Calculated properties

With r2SCAN+SOC, we obtain for C$_{26}$H$_{18}$N$_{8}$O$_{6}$ (P$\bar{1}$, no. 2) a valence-band spin splitting of 0.00 meV, an α (VB spin splitting) of 0.00 eV Å, an energy separation of the spin-split conduction bands of 0.00 meV and a conduction-band spin-splitting coefficient α of 0.00 eV Å.

With r2SCAN+rVV10, we obtain for NdKGeS$_{4}$ (P2$_{1}$, no. 4) a C$_{46}$ of -0.2 GPa.

Calculations on CdCsAsSe$_{3}$ (P2$_{1}$/c, no. 14) with r2SCAN+rVV10 yield a theoretical minimum direct band gap of 2.33 eV.

Calculations on the 237Np Mössbauer spectrum of LiNpI6 (P-31m) with r2SCAN+rVV10 yield an isomer shift at Np nuclei (NpAl$_{2}$ standard) of -9 mm/s.

Calculations on Bi$_{4}$InCa (Cmcm, no. 63) with r2SCAN+rVV10 yield a plasma frequency of 5.51 eV, a Fermi velocity v$_{F}$ (rms) of 8.21 ×10⁵ m/s, a resistivity–mean free path product (ρλ) of 14.6 ×10⁻¹⁶ Ω m², a lowest plasma frequency ω$_{p}$ of 5.04 eV, an ω$_{p}$,max of 5.94 eV and a figure of merit ρλ along the optimal transport axis of 12.5 ×10⁻¹⁶ Ω m².

With r²SCAN, we obtain for Sc$_{5}$Si$_{3}$ (I4/mcm, no. 140) (remark: metallic, and in good metals electrons carry most of the heat) a B/G ratio of 1.77, a longitudinal wave speed c$_{L}$ of 6.82 km s⁻¹, a v$_{t}$ of 3.87 km s⁻¹, a mean acoustic wave velocity of 4.30 km s⁻¹, a Debye temperature θ$_{D}$ of 478 K and a minimal lattice thermal conductivity (k$_{min}$) of 1.1 W m⁻¹ K⁻¹.

With r²SCAN, we obtain for AlNaSiS$_{4}$ (Cmcm, no. 63) a m*$_{DOS}$ (electrons) of 0.66 m_e, a conduction-band effective DOS at 300 K of 1.4e+19 cm^-3, an energy distance from the lowest conduction band to the next of 0.46 eV, an effective mass of a hole (m*$_{h}$) of 1.4 m_e, a hole density-of-states effective mass of 6.4 m_e and a 300 K effective density of valence-band states N$_{V}$ of 4.1e+20 cm^-3.

Calculations on Ba2Rh2Sn (C2/c) with r²SCAN yield a C$_{11}$ of 89.3 GPa, a C$_{12}$ of 41.6 GPa, a C$_{13}$ of 49.0 GPa, a C$_{22}$ of 72.9 GPa, a C$_{23}$ of 44.2 GPa and a C$_{33}$ of 91.9 GPa.